Simulation summary

When a C atom (bonded to 3 H and C; one of 3 alike) of intact adsorbed tBuCOOH on amorphous SiO2 after drying, with 1.4 free OH/nm² and exposed, strained Si centers (surface concentration Γ = 0.69 nm⁻²) is calculated with PBEsol ΔSCF on r2SCAN+rVV10 geometries (remark: its lab check passed, but had no case like this; one small patch, and a learned potential made the glass; the surface is metastable, as it has a lower form; at best metastable, as a reacted form is lower), the binding energy Eb of the carbon 1s level with respect to the vacuum level of the surface without adsorbates (calibrated to one measured line) is 291.16 eV.